| formula | case | method | remark | result |
|---|---|---|---|---|
| unsupported 6-cation-layer ZrO2 (001) slab cleaved from the monoclinic P21/c phase | ε∥ = +1.5% (biaxial), no surface passivation | r2SCAN+rVV10 | not checked against measurements | σ11 for bulk material strained to match the film (axis 1 along the 5.21 Å in-plane cell edge, tension positive) 5.53 GPa; in-plane σ_bulk perpendicular to the 5.21 Å cell edge at the same strain (σ > 0 in tension) 6.51 GPa; absolute in-plane shear stress of the equally strained bulk along the 5.21 Å lattice vector 0.00 GPa; in-plane surface stress τ in the direction of the 5.21 Å cell vector (positive in tension) 2.12 N/m; surface stress ⊥ 5.21 Å cell edge (+ tensile, − compressive) 2.58 N/m; shear surface stress abs(f12) (axis 1 along the 5.21 Å lattice vector) 5.19 N/m |
| substrate-free Hf0.5Zr0.5O2 film 8 cation layers thick, cut parallel to the (112) plane of the tetragonal P42/nmc crystal | clean film at a biaxial strain of +3%, Hf planes alternating with Zr planes, indexed to a 3.6 × 3.6 × 5.2 Å bulk cell | r2SCAN+rVV10 | not checked against measurements | σ11 for bulk material strained to match the film (axis 1 along the 5.21 Å in-plane cell edge, tension positive) 11.76 GPa; in-plane σ_bulk perpendicular to the 5.21 Å cell edge at the same strain (σ > 0 in tension) 1.30 GPa; absolute in-plane shear stress of the equally strained bulk along the 5.21 Å lattice vector 0.05 GPa |